Calculated properties

N_O with added H near the a-HfO<sub>2</sub>/a-InGaZn<sub>4</sub>O<sub>7</sub> interface, 2.7 angstroms inside the InGaZn<sub>4</sub>O<sub>7</sub> (amorphous) from interface 1; HISS (remark: one site in one model; the glass itself may hold the carrier; the passivant doesn't stay bonded at the defect; includes a wider rearrangement of the stack; an unsure charge correction; its depth differs with its charge; the same calculation in HSE06 missed its lab check); +6/+5 trap level above the valence band edge of amorphous InGaZn<sub>4</sub>O<sub>7</sub> 0.74 eV; +5/0 trap level above the valence band edge of amorphous InGaZn<sub>4</sub>O<sub>7</sub> 2.72 eV